First-principles data

1. monoclinic HfO2 (P21/c), W on Hf's site next to a vacancy of O, charge 0, spin 1, on the O site with 4 Hf at a mean 2.20 Å, about C1 symmetry, nucleus: Hf with 6 O at 2.01 to 2.27 Å, 3.32 Å from the atom with the most spin: DD-PBE0 on HSE06 geometries (remark: hardly checked against measurements for such a metal; the isotropic part lacks core polarization) isotropic hyperfine coupling constant of ¹⁷⁷Hf -9.43 MHz, ¹⁷⁷Hf dipolar HFC A$_{dip}$ (A∥ = A$_{iso}$ + 2A_dip) -0.80 MHz